Within DFT (PBEsol), monoclinic NaP3O8 (C2/m) is found to have an atomic volume of 11.3 Å³ per atom. C18H10S4 (P-1) was studied in r2SCAN+D3(BJ), where its formation energy from the elements equals 0.01 eV/atom. Within DFT (PBEsol), B5AlN4P2 (R3) (+0.5% biaxial strain in the (0001) plane) is found to have a hole effective mass mh* harmonically averaged over directions of 0.720 m_e, an energy relative to the unstrained structure of 0.813 meV atom⁻¹ and a mean in-plane stress (negative in compression) of 2.928 GPa. Within DFT (r2SCAN), orthorhombic Na2ZnBr4 (Cmmm) (under biaxial strain of +1% in the (001) plane) is found to have an energy relative to the unstrained structure of 0.423 meV atom⁻¹ and a mean in-plane stress (negative in compression) of 0.339 GPa. Within DFT (r2SCAN), trigonal Sc2CuIn3 (P3m1) is found to have an atomic volume of 21.4 Å³ per atom. Within hybrid DFT (HSE06), tetragonal Sr3HfFe2O9 (P4/mmm) is found to have a calculated VBM–CBM gap of 0.00 eV. Within PET-OMAD-S (machine-learned potential), Li3MgTl4 (P-4m2) is found to have a formation energy from the elements of -0.13 eV/atom. Within RPA@r2SCAN, cubic Nb2MoIr (Fm-3m) (remark: doubtful: it includes the strain energy of another functional's geometry) is found to have a formation energy from the elements of -0.32 eV/atom.